Task: estimate the r²SCAN result for a neutral Se-site vacancy (next to 1 In and 2 Sb) in a sheet of InSbSe₃ (20-site supercell).
Answer: conduction band minimum below the vacuum level 4.72 eV

Task: estimate the rev-vdW-DF2 result for a (100) slab of Ba₂Cu₂O₃ (thickness t ≈ 13 Å (ordered-cell indices)).
Answer: conduction band minimum below the vacuum level 1.99 eV

Task: estimate the HSE06 result for the (100) surface of Ba2CrO3F (P4/nmm) (9.8 Å film).
Answer: conduction band minimum below the vacuum level 1.14 eV

Task: estimate the r²SCAN result for the (100) surface of MgS₃Zn₂ (Cmc2₁) (thickness t = 11.6 Å).
Answer: conduction band minimum below the vacuum level 3.27 eV

Task: estimate the r²SCAN result for the (110) surface of CdHgTe2 (I-42d) (11.5 Å film).
Answer: conduction band minimum below the vacuum level 4.15 eV

Q: What does HSE06 give for the (010) surface of GaAlSSe2 (Cc) (23.0 Å film)?
A: The conduction band minimum below the vacuum level is 3.53 eV.

Task: estimate the HSE06 result for the (110) surface of CoK₂Pd₂S₄ (Fmmm) (thickness t = 5.3 Å).
Answer: conduction band minimum below the vacuum level 2.65 eV

Task: estimate the r2SCAN+rVV10 result for a sheet of Sn5S6Se4.
Answer: conduction band minimum below the vacuum level 5.22 eV

Q: What does PBEsol give for the (100) surface of AsCa₂H (P4/nmm) (thickness t = 6.5 Å)?
A: The conduction band minimum below the vacuum level is 1.90 eV.

Task: estimate the r²SCAN result for the (100) surface of AgCd2GaO4 (I-42m) (7.7 Å film).
Answer: conduction band minimum below the vacuum level 6.07 eV

Task: estimate the LDA result for the (010) surface of BiO₄Ta (Cm) (thickness t = 7.9 Å).
Answer: conduction band minimum below the vacuum level 3.75 eV

Task: estimate the PBEsol result for a neutral Se vacancy (site 7 of 8) in a sheet of Mo5Se8Te2 (30-atom cell).
Answer: conduction band minimum below the vacuum level 4.34 eV

Q: What does rVV10 give for the (110) surface of B1 SSr (thickness t = 8.4 Å)?
A: The conduction band minimum below the vacuum level is 2.32 eV.

Q: What does optPBE-vdW give for a 2D form of HfS₃Se₃Sn₂ (R3) (layer count 3) (remark: doubtful)?
A: The conduction band minimum below the vacuum level is 5.73 eV.

Q: What does HSE06 give for a (001) slab of GeTe₂ (film thickness ~12 Å) (remark: doubtful: this k-mesh is coarse for a metal)?
A: The conduction band minimum below the vacuum level is 4.78 eV.

Q: What does HISS+SOC give for the (112̄0) surface of ordered In₀.₂₅Al₀.₇₅P₀.₅Sb₀.₅ (P3m1) (thickness t = 6.3 Å)?
A: The conduction band minimum below the vacuum level is 4.29 eV.

Q: What does HSEsol give for the (112̄0) surface of CrLa₂O₆Zn (R3̄) (thickness t = 8.3 Å)?
A: The conduction band minimum below the vacuum level is 4.28 eV.

Q: What does PBEsol+D3(BJ) give for the (112̄0) surface of ordered Cd₀.₇₅Zn₀.₂₅S₀.₇₅Te₀.₂₅ (R3m) (thickness t = 8.3 Å)?
A: The conduction band minimum below the vacuum level is 4.53 eV.

Task: estimate the PBEsol result for the (110) surface of GeSi3 (I-42d) (11.6 Å film, hydrogen-capped).
Answer: conduction band minimum below the vacuum level 3.69 eV

Task: estimate the LDA result for the (010) surface of AgGaS₃Zn (Cm) (thickness t = 7.6 Å).
Answer: conduction band minimum below the vacuum level 4.26 eV

Q: What does vdW-DF3-opt2 give for the (010) surface of ordered Cd₀.₅Hg₀.₅S (Pmc2₁) (thickness t = 21.5 Å)?
A: The conduction band minimum below the vacuum level is 5.46 eV.

Task: estimate the r2SCAN+rVV10 result for the (010) surface of RhSbO4 (P21/c) (9.2 Å film).
Answer: conduction band minimum below the vacuum level 5.70 eV

Q: What does optB88-vdW give for a 2D form of ordered Hf₀.₂Zr₀.₈Se₂ (C2/m) (layer count 2)?
A: The conduction band minimum below the vacuum level is 5.37 eV.

Q: What does HSE06 give for the (10-10) surface of CsK2At3 (P-3m1) (4.5 Å film)?
A: The conduction band minimum below the vacuum level is 2.21 eV.

Q: What does r²SCAN give for the (100) surface of ordered PbSe₀.₄Te₀.₆ (Immm) (thickness t = 4.4 Å) (remark: doubtful: the cells may differ in a second way, such as a distortion that only some of them made, so their differences needn't come from the stated change)?
A: The conduction band minimum below the vacuum level is 3.40 eV.

Task: estimate the TASK result for a 2D form of H₃HgP (P2₁/m) (layer count 3).
Answer: conduction band minimum below the vacuum level 1.87 eV

Q: What does HSEsol give for the (010) surface of BaF₈Mo₂ (Immm) (thickness t = 4.2 Å) (remark: not the ground state)?
A: The conduction band minimum below the vacuum level is 2.89 eV.

Q: What does HSE12 give for the (100) surface of K₂Se₄TlV (I4̄2m) (thickness t = 7.8 Å)?
A: The conduction band minimum below the vacuum level is 3.49 eV.

Task: estimate the HLE17 result for a 2D form of Pt₂Se₄Te₂Zr (Cm) (1-layer) (remark: doubtful).
Answer: conduction band minimum below the vacuum level 6.09 eV

Task: estimate the r²SCAN result for a 2D form of AlCl₆Sc (R3) (layer count 2).
Answer: conduction band minimum below the vacuum level 4.04 eV

Q: What does LDA give for the (010) surface of CaPb₂Te₃ (Immm) (thickness t = 16.0 Å)?
A: The conduction band minimum below the vacuum level is 3.85 eV.

Task: estimate the r2SCAN+D3(BJ) result for a sheet of MgBi2Te4 (R-3m) (2 layers).
Answer: conduction band minimum below the vacuum level 3.94 eV